{"formula": "YScIn2N4", "sg": "Pmm2", "xc": "PBE", "VRH shear modulus G [GPa]": 89.77, "polycrystalline Young's modulus (Hill) [GPa]": 227.8, "Poisson's ratio from the Hill-averaged bulk and shear moduli": 0.269, "longitudinal wave velocity of the polycrystalline aggregate [km/s]": 6.536, "polycrystalline transverse sound velocity [km/s]": 3.676}